crystal & symmetry & case & theory & remark & result \\
\hline
RbBrF6 & #166 & +3% (10-10) biaxial strain, out-of-plane dimension fixed & DFT-PBEsol & - & theoretical electronic band gap 4.01 eV \\
PbHfSi2CGe3 & #8 & - & MACE-MPA-0 (machine-learned potential) & without LO-TO splitting & ω_max(Γ) 626 cm^-1 \\
AcSBr & #129 & uniaxial strain ∥ [001]: +1.2% & DFT-HSE06 & - & theoretical electronic band gap 4.16 eV \\
ZnInAlO4 & Imma & - & SCAN0 & - & theoretical minimum direct band gap 4.923 eV \\
Zn2SnSe2S2 & C2 & - & DFT-HSE06 & - & average bond length from Se to its 3 closest atoms 2.495 Å; average bond length from S to its 3 closest atoms 2.380 Å \\
pyrochlore Ti2Lu2O7 & #227 & uniaxial strain ∥ [001]: +0.5% & r2SCAN+rVV10+SOC & - & strain energy 0.281 meV per atom; uniaxial tensile stress (negative in compression) 1.598 GPa \\
ordered Hg0.25Zn0.75Se0.75Te0.25 & #25 & - & DFT-HSE06 & - & crystal density 6.059 g/cm3; avg. NN distance r_NN 2.532 Å; lattice parameter a 4.189 Å; b lattice parameter 4.189 Å; length of lattice vector c 11.89 Å; mean bond length between the Hg site and its 4 nearest neighbours 2.660 Å \\
SnZnAu2S4 & #121 & - & DFT-PBEsol & - & average volume per atom 22.1 Å³ per atom \\